DFT results

- C14 HfFe2 (P63/mmc), (10-10) surface, 12.6 Å film: r2SCAN surface formation energy 2.52 J/m2
- NbMo4 (Fmmm): r2SCAN cell parameter a 3.177 Å, unit-cell edge length b 4.508 Å, lattice constant c 22.42 Å, calculated density 9.861 g/cm3, mean distance to the closest neighbouring atom 2.719 Å, shortest interatomic contact 2.709 Å
- (010) potassium ditungstate surface (P21/c, #14), thickness t = 6.9 Å: HSE12s electron affinity 2.80 eV
- AsSU (P4/nmm, #129), neutral As vacancy, relative to the pure elements, supercell of 24 atoms: PBEsol defect formation energy 1.37 eV
- AlAsInSb (P3m1, #156), neutral Al-on-Sb antisite, relative to the pure elements, supercell of 36 atoms: BEEF-vdW (remark: doubtful) defect formation energy 2.11 eV
- (100) Cl5Cs2FIr surface (I4mm, #107), thickness t = 7.1 Å: r2SCAN mean distance to the closest neighbouring atom 2.463 Å, film thickness measured between the outermost atomic centers 6.559 Å, shortest interatomic contact 1.956 Å
- CsLaTe2 (R-3m): HSEsol calculated E_g^dir 2.723 eV
- CGaV2 (P63/mmc, #194): SCAN near-Fermi-level density of states (DOS, window half-width ≈ 0.4 eV) 0.555 states/eV per atom
- (110) CoPt2 surface (I4/mmm, #139), thickness t = 7.6 Å: HSE03 vacuum work function 4.96 eV
- Ga5Al3Sb8 (Pm), B substituting for Al (site 2 of 2), 1 in 6: HSE06 calculated max. energy gap near E_F 0.952 eV, calculated electronic gap between occupied and empty levels 0.952 eV
- PdTa (P4/mmm, #123): WC wavenumber of the lowest-lying optical phonon at the Brillouin zone centre (negative if imaginary) 127.4 cm^-1
- Bi6O12Te (R-3, #148), Bi-site Sb, 1 in every 12 substituted: HSE06 energy of substitution -0.20 eV
- ZrPd5As (P4/mmm), Ta substituting for Zr, 1 in 4: HSE06 near-Fermi-level density of states (DOS, window half-width ≈ 0.4 eV) 0.319 states/eV per atom
- CoLaNaO6W (P21/m, #11), neutral Na vacancy, 40-atom simulation cell: PBEsol near-Fermi-level density of states (DOS, window half-width ≈ 0.4 eV) 0.367 states/eV per atom, spin polarization near the Fermi level -85.20 %, M_tot per cell 13 Bohr magnetons, highest spin moment of any atom 2.630 Bohr magnetons
- (10-10) Co5Fe surface (P-3m1, #164), thickness t = 6.8 Å: PBEsol+DMFT (remark: doubtful: the cells may differ in a second way, such as a distortion that only some of them made, so their differences needn't come from the stated change) largest long-lived d-shell local moment in the paramagnetic state 1.776 Bohr magnetons, max. d-shell μ_inst 2.367 Bohr magnetons
- S3Se3TaW2 (Cm, #8), ultrathin sheet, 1 layer thick: HSE06+D3(BJ) (remark: doubtful: it includes the strain energy of another functional's geometry) formation energy per atom -0.72 eV atom⁻¹
- Nb2PtS8Sn (Pm, #6), ultrathin sheet, 1 layer thick: mBEEF calculated VBM–CBM gap 0.00 eV
- nickel(II) telluride (R3m, #160), ultrathin sheet, 2-layer: r²SCAN+D3(BJ) mean distance to the closest neighbouring atom 2.468 Å, thickness d from the bottommost to the topmost atom 10.24 Å, average spacing between adjacent layers 6.677 Å
- BaZnIn6 (P4/mmm), neutral Ba vacancy, 32-atom cell, from the pure elements: r2SCAN defect formation energy 2.90 eV
- S4Te2W3 (Cm, #8), W-site vanadium (next to 5 S and 1 Te), 1 in every 9 substituted: HSE06+D3(BJ) calculated max. energy gap near E_F 0.989 eV, calculated electronic gap between occupied and empty levels 0.000 eV
- YPd2Sb (P63/mmc): EV93 near-Fermi-level density of states (DOS, window half-width ≈ 0.4 eV) 0.556 states/eV per atom
- Cu4InSb (F-43m, #216), neutral Sb-on-Cu antisite, relative to the pure elements, supercell of 24 atoms: r2SCAN (remark: doubtful) defect formation energy 1.24 eV
- S6SeZn7 (Cm, #8), neutral Zn vacancy (site 3 of 7), relative to the pure elements, supercell of 28 atoms: r2SCAN defect formation energy 4.48 eV
- CuLaSrTe3 (P-1, #2), neutral Cu-on-La antisite, 36-atom simulation cell: HSE06 (remark: doubtful: the moment doesn't fit the electron count, so bands are partly filled on this k-mesh) calculated max. energy gap near E_F 0.754 eV, calculated electronic gap between occupied and empty levels 0.000 eV, M_tot per cell 1 Bohr magnetons, highest spin moment of any atom 0.207 Bohr magnetons
- (001) Co4MgSn6 surface (I-42m, #121), thickness t = 9.3 Å: LDA (remark: doubtful: it includes the strain energy of another functional's geometry) surface formation energy 1.44 J/m2
- Ti3Fe3AsP2 (P-62m): PBEsol formation energy per atom -1.01 eV atom⁻¹
- AsCu3S4 (I-42m, #121), Cu-site Ga (site 1 of 2), 1 in every 12 substituted: r²SCAN+D4 near-Fermi-level density of states (DOS, window half-width ≈ 0.4 eV) 0.261 states/eV per atom
- (010) CGe3Si surface (Cm, #8), thickness t = 5.5 Å: HSE06 calculated VBM–CBM gap 0.65 eV
- (001) GeSe3Sr surface (C2/m, #12), thickness t = 9.4 Å: HSE06 calculated E_g^dir 2.665 eV
- (11-20) ruthenium surface (R-3m, #166), thickness t = 6.7 Å: HSE06 vacuum work function 4.52 eV; vs measured: Ru (P63/mmc): work function = 4.73 eV (contact potential difference)
- HfTiN (P3m1): HSE06 near-Fermi-level density of states (DOS, window half-width ≈ 0.2 eV) 0.583 states/eV per atom, mean Fermi speed 3.632 10⁵ m/s
- C2S2Ti3Zr (P3m1, #156): PBEsol formation energy per atom -1.40 eV atom⁻¹